Computed values

When Pd3AuTe8 (C2/m) is calculated with r2SCAN+rVV10, the ρλ product along the least favorable axis is 14.8 ×10⁻¹⁶ Ω m².
When IrFeSr2 (R3m) is calculated with r2SCAN+rVV10, the ρλ product along the least favorable axis is 43.4 ×10⁻¹⁶ Ω m².
We ran r2SCAN on GaPdCoMn (F-43m) and found that its number of 4s electrons per gallium atom in filled states is 1.2, its occupied Ga 4s band center relative to the Fermi level is -7.33 eV, its number of 4p electrons per gallium atom in filled states is 2.7 and its occupied Ga 4p band center relative to the Fermi level is -3.63 eV.
We ran r2SCAN+rVV10 on RbNa2NpCl6 (R3) and found that its magnetization is 0.16 T.